Computed values

B19 TiAu martensite, (100) facet, t_film = 4.6 Å by DFT-PBEsol -> D(E) averaged from about 0.2 eV below to about 0.2 eV above E_F 1.339 states/eV per atom, spin polarisation of the electronic states near the Fermi level -9.95 %, largest atomic spin magnetic moment 0.919 μB
Ca6ZnGa in I4/mmm, (100) facet, t_film = 7.8 Å by DFT (LDA) -> D(E) averaged from about 0.2 eV below to about 0.2 eV above E_F 1.065 states/eV per atom
SrGa2Al in Pnma, (001) facet, t_film = 17.2 Å by DFT (r2SCAN) -> D(E) averaged from about 0.2 eV below to about 0.2 eV above E_F 0.278 states/eV per atom
Hf2ZnSi, (010)-oriented slab, ca. 9 Å thick, in the ordered crystal's own setting by HSE03 -> D(E) averaged from about 0.2 eV below to about 0.2 eV above E_F 0.692 states/eV per atom